Computed values

formula & system & method & remark & bond length W-H [Å] & shortest bond length W-W [Å] & longest bond length W-W [Å] & bond length W-S (to the adsorbate) [Å] \\
\hline
clean W(110) surface & surface W atom (bonded to 2 H and 10 W, and to S of the adsorbate; 0.1 Å above the adsorbate-free surface's top heavy atom) beside reacted H2S (split into S (on W) and 2 × H (on W)), surface concentration Γ = 0.88 nm⁻² & r2SCAN+rVV10 & other products may be lower & 2.02 & 2.75 & 3.19 & 2.61 \\